reaction Mo((CH3)3CN)2(N(CH3)2)2* → Mo((CH3)3CN)(N(CH3)2)2* + (CH3)3CN* on Mo(110) precovered with 4.6 CO per nm², A = 1.75 nm² / rev-vdW-DF2 (remark: this method missed its lab check on clean surfaces' barriers; any barrier to entering the layer is left out) / apparent activation energy relative to the gas-phase reactant -4.01 eV
the reaction HCOOH* → HCO* + OH* on Ru(10-15) precovered with 5.9 C2H5 per nm², 1.35 nm² cell / rev-vdW-DF2 (remark: this method missed its lab check on clean surfaces' barriers; the layer has a lower arrangement that the search missed; the barrier may be too high, as the path starts above the reactants' lowest state; the layer rearranges into a higher form than its reference, and a lower one may exist; the search may have missed a lower arrangement of the layer; any barrier to entering the layer is left out) / apparent activation energy relative to the gas-phase reactant 0.22 eV